DFT-PBEsol predicts that Si5Ge [P3m1] has a theoretical energy gap of 0.4 eV.